{"formula": "α-cristobalite SiO2(101) surface with 4.9 single silanol groups per nm²", "case": "C atom (in C4H9AlO; bonded to O and 2 C) of the adsorbed product of the step O-AlMe(OiPr)* + H → O-AlMe(OCMe2)* + H2 (earlier: AlMe2(OiPr) monomer binds at O-H and loses Me as CH4), surface coverage 0.61 nm⁻²", "xc": "PBEsol ΔSCF on r²SCAN+rVV10 geometries", "remark": "its lab check passed, but had no case like this; the product may have lower forms; about the mean of a spin-split line", "C 1s core-level binding energy (CLBE, from the surface's pre-adsorption vacuum level, aligned to one measured peak) [eV]": 291.33}